a Ga vacancy near the interface of amorphous SiO2 on amorphous InGaZnO4, 2.6 Å into the amorphous InGaZnO4 from interface 1; TASK (remark: one site in one model; a metastable level in HSE06; the glass itself may hold the carrier; the defect moves or rebonds away from this site; includes a wider rearrangement of the stack; the same calculation in HSE06 missed its lab check); +2/+1 trap level above the valence band edge of amorphous InGaZnO4 0.47 eV
V_O with added S near the a-Al2O3/a-InGaZnO4 interface, 0.6 Å into the amorphous Al2O3 from interface 1; HISS (remark: one site in one model; a metastable level in HSE06; includes a wider rearrangement of the stack; its depth differs with its charge; the same calculation in HSE06 missed its lab check); +5/+4 trap level above the valence band edge of amorphous InGaZnO4 1.08 eV
interstitial O atom in the vicinity of the a-HfO2/a-InGaZnO4 interface, 0.7 Å into the amorphous InGaZnO4 from interface 2, bonded to 1 Hf + 1 In + 1 O at charge +1, bonded to 2 Hf + 1 In at charge -2; TASK (remark: one site in one model; a metastable level in HSE06; the glass itself may hold the carrier; the same calculation in HSE06 missed its lab check); 0/-1 trap level above the valence band edge of amorphous InGaZnO4 1.88 eV